Simulation summary

At the r²SCAN+rVV10 shifted to the HSE06 gap level, SnSeS (space group Pmn2_1) shows a calculated absorption onset energy minus bandgap of 0.66 eV, a direct absorption edge (α = 10 μm⁻¹) of 2.57 eV, a 589 nm absorption coefficient due to k-conserving transitions of 1.6 per μm and a maximum theoretical PV efficiency for a 0.5-micrometer-thick absorber (direct absorption only) of 15.4 %. According to r²SCAN shifted to the HSE06 gap, Ca2PuZrN4 (space group P2/m) has a calculated absorption onset energy minus bandgap of 0.07 eV, a direct absorption edge (α = 10 μm⁻¹) of 1.72 eV, a 589 nm absorption coefficient due to k-conserving transitions of 28 per μm and a maximum theoretical PV efficiency for a 0.5-micrometer-thick absorber (direct absorption only) of 29.5 %. At the r²SCAN+U shifted to the HSE06 gap level, MnIn2GeO6 (space group R3) shows a calculated absorption onset energy minus bandgap of 1.20 eV, a direct absorption edge (α = 10 μm⁻¹) of 4.50 eV, a 589 nm absorption coefficient due to k-conserving transitions of 0.076 per μm and a maximum theoretical PV efficiency for a 0.5-micrometer-thick absorber (direct absorption only) of 7.0 %. At the r²SCAN+rVV10 shifted to the HSE06 gap level, Mn3GeS7 (space group P1) shows a calculated absorption onset energy minus bandgap of 0.40 eV, a direct absorption edge (α = 10 μm⁻¹) of 1.62 eV, a 589 nm absorption coefficient due to k-conserving transitions of 12 per μm and a maximum theoretical PV efficiency for a 0.5-micrometer-thick absorber (direct absorption only) of 21.0 %. According to r²SCAN+rVV10 shifted to the HSE06 gap, RbBa2PaS5 (space group Immm) has a calculated absorption onset energy minus bandgap of 0.22 eV, a direct absorption edge (α = 10 μm⁻¹) of 3.13 eV, a 589 nm absorption coefficient due to k-conserving transitions of 0.00 per μm and a maximum theoretical PV efficiency for a 0.5-micrometer-thick absorber (direct absorption only) of 7.4 %. At the r²SCAN shifted to the HSE06 gap level, Ca3Ge4 (space group P63/m) shows a calculated absorption onset energy minus bandgap of 0.16 eV, a direct absorption edge (α = 10 μm⁻¹) of 1.08 eV, a 589 nm absorption coefficient due to k-conserving transitions of 51 per μm and a maximum theoretical PV efficiency for a 0.5-micrometer-thick absorber (direct absorption only) of 20.9 %. According to r²SCAN shifted to the HSE06 gap, CuScSe2 (space group P2/m) has a calculated absorption onset energy minus bandgap of 0.62 eV, a direct absorption edge (α = 10 μm⁻¹) of 2.20 eV, a 589 nm absorption coefficient due to k-conserving transitions of 4.9 per μm and a maximum theoretical PV efficiency for a 0.5-micrometer-thick absorber (direct absorption only) of 15.7 %. At the r²SCAN shifted to the HSE06 gap level, NaBi2RhO6 (space group R3) shows a calculated absorption onset energy minus bandgap of 0.05 eV, a direct absorption edge (α = 10 μm⁻¹) of 1.17 eV, a 589 nm absorption coefficient due to k-conserving transitions of 38 per μm and a maximum theoretical PV efficiency for a 0.5-micrometer-thick absorber (direct absorption only) of 31.5 %. At the r²SCAN shifted to the HSE06 gap level, Ag2CuAsS4 (space group I-4) shows a calculated absorption onset energy minus bandgap of 0.01 eV, a direct absorption edge (α = 10 μm⁻¹) of 1.95 eV, a 589 nm absorption coefficient due to k-conserving transitions of 17 per μm and a maximum theoretical PV efficiency for a 0.5-micrometer-thick absorber (direct absorption only) of 32.8 %. According to r²SCAN+U+rVV10 shifted to the HSE06 gap, Cs6Fe3Br14 (space group P1) has a calculated absorption onset energy minus bandgap of 0.95 eV, a direct absorption edge (α = 10 μm⁻¹) of 2.98 eV, a 589 nm absorption coefficient due to k-conserving transitions of 0.81 per μm and a maximum theoretical PV efficiency for a 0.5-micrometer-thick absorber (direct absorption only) of 10.0 %. At the r²SCAN+rVV10 shifted to the HSE06 gap level, InSnS3 (space group P-31m) shows a calculated absorption onset energy minus bandgap of 1.03 eV, a direct absorption edge (α = 10 μm⁻¹) of 2.29 eV, a 589 nm absorption coefficient due to k-conserving transitions of 3.3 per μm and a maximum theoretical PV efficiency for a 0.5-micrometer-thick absorber (direct absorption only) of 9.2 %. According to r²SCAN+rVV10 shifted to the HSE06 gap, Rb2Sc2TiS6 (space group C2/m) has a calculated absorption onset energy minus bandgap of 0.37 eV, a direct absorption edge (α = 10 μm⁻¹) of 2.41 eV, a 589 nm absorption coefficient due to k-conserving transitions of 0.00 per μm and a maximum theoretical PV efficiency for a 0.5-micrometer-thick absorber (direct absorption only) of 13.3 %.